Within PBEsol, Cu(100) under 1.5% of biaxial compression is found to have a work function of 4.7 eV.